Calculated properties

Crystal & Case & Method & Remark & Energy relative to 0.667 rock-salt MgO + 0.333 wurtzite ZnO [meV per formula unit] \\
\hline
NaCl-type MgO–ZnO superlattice with (111) orientation & 2 and 1 cation planes in turn, stress-free & r2SCAN+rVV10 & not checked against measurements & 50.0 \\